First-principles data

Q: What does r2SCAN+rVV10 give for the reaction [C4H4N]* + Hf(NMe2)4 → NMe2* + [C4H4N]Hf(NMe2)3* (Hf(NMe2)4 = tetrakis(dimethylamido)hafnium) at a full inhibitor layer of pyrrole (bound by pyrrole → C4H4N* + ½ H2; 4.0 per nm²), less one molecule per cell, on pristine Cu(111) (1.48 nm² cell)?
A: The reacting Hf-N distance at the transition state (shorter of two) is 2.42 Å, the reacting Hf-N distance at the transition state (longer of two) is 3.66 Å and the reacting N-Cu distance at the transition state is 1.93 Å.

Task: estimate the r2SCAN with semicore states result for an O atom (bonded to 3 In and 1 Zn at 1.98 to 2.31 Å) in non-crystalline In-Zn oxide of metal composition In:Zn = 1:3 (defect-free, quenched sample 2) (remark: such values missed their lab check; a learned potential made the glass; the sign means little, as η is near 1).
Answer: quadrupole coupling C_Q of ¹⁷O 1.60 MHz

Task: estimate the ωB97M-V//PBE0-D3(BJ) result for the gas-phase reaction Zr(OMe)3(OSiMe3) → Zr(OMe)3 + OSiMe3 (remark: not checked against measurements).
Answer: bond dissociation enthalpy at 298 K 547.1 kJ/mol, Gibbs energy of reaction at 298 K and 1 bar 489 kJ/mol, Gibbs energy of reaction at 500 K and 1 bar 446 kJ/mol and Gibbs energy of reaction at 700 K and 1 bar 402 kJ/mol

Q: What does optB88-vdW//r2SCAN+rVV10 give for the reaction RuCp2 → C10H9Ru* + H* (by C-H scission; RuCp2 = bis(cyclopentadienyl)ruthenium) on Cu2O(100) model of the Cu native oxide, with 5.6 bridging OH sites per nm² (1.43 nm² cell) (remark: r2SCAN+rVV10 missed its lab check on barriers; a higher saddle may lie on the way)?
A: The activation barrier (from the adsorbed state) is 1.68 eV and the transition-state energy (relative to the separated reactants) is 0.82 eV.

Q: What does HSE06 give for aluminum at a substitutional site next to iron at an interstitial site in Si (charge 0, spin 3/2, about Cs symmetry, nucleus: Si with 4 Si at 2.32 to 2.35 Å, 4.82 Å from the atom with the most spin) (remark: the isotropic part lacks core polarization)?
A: The isotropic ²⁹Si hyperfine coupling a is -8.17 MHz and the axial ²⁹Si hyperfine coupling b (A∥ = a + 2b) is -1.19 MHz.

Q: What does binary-encounter-Bethe (BEB) theory on Hartree-Fock orbitals with an ωB97M-V threshold give for gaseous dmamp (name: 1-dimethylamino-2-methyl-2-propoxyl radical) (remark: not checked against measurements)?
A: The total electron-impact ionization cross section at 8 eV is 0.0105 Å², the total electron-impact ionization cross section at 10 eV is 0.251 Å², the total electron-impact ionization cross section at 12 eV is 0.581 Å², the total electron-impact ionization cross section at 15 eV is 1.60 Å², the total electron-impact ionization cross section at 20 eV is 5.27 Å² and the total electron-impact ionization cross section at 30 eV is 11.4 Å².

Q: What does HSE06 on r2SCAN geometries give for a Zn atom (bonded to 4 O; 3.47 Å from the defect) at an O vacancy holding one H (charge -1; as H on metal; the missing O was bonded to 1 In, 1 Ga and 1 Zn; nearest metals In at 1.5 Å, Ga at 1.7 Å, Zn at 1.9 Å, Zn at 3.4 Å and Zn at 3.4 Å) in low-density non-crystalline InGaZnO4 (mass density 5.24 g/cm³) (remark: such values missed their lab check; a learned potential made the glass; metals trap two of the electrons, and in HSE06 such forms are almost never as stable as charge +1)?
A: The quadrupole coupling C_Q of ⁶⁷Zn is 20.8 MHz.

Task: estimate the r²SCAN result for a free-standing (100) slab, 3.13 nm thick, of AlRh (No. 221) (21 atomic layers, both faces Al-terminated, 300 K, current along [010], by projection on atomic spheres) (remark: magnetic here, unlike the bulk, perhaps spuriously).
Answer: share of the ballistic conductance carried by surface states (over 75% of their weight within 5 Å of the surface) 7 %